DFT results

According to r²SCAN, a (100)-oriented K₅Cl₃Br₂ surface in C2/m (thickness t = 6.6 Å) has a ⟨dNN⟩ of 2.985 Å, a film thickness measured between the outermost atomic centers of 4.941 Å and a minimum interatomic distance of 2.894 Å.